Compound & System & Theory & B-N distance in the transition state (breaking bond) [Å] & Magnitude of the transition state's imaginary frequency (rigid slab) [cm-1] & Net Bader charge on the adsorbate in the transition state [e] & Zero-point correction to the forward barrier [eV] \\
\hline
decomposition of adsorbed BH$_2$N(C(CH$_3$)(NCH(CH$_3$)$_2$))(CH(CH$_3$)$_2$) to adsorbed N,N'-diisopropylacetamidinate and adsorbed BH$_2$ on Cu(111) & iPr-amd: N,N'-diisopropylacetamidinate & rev-vdW-DF2 & 2.58 & 89 & -0.56 & -0.10 \\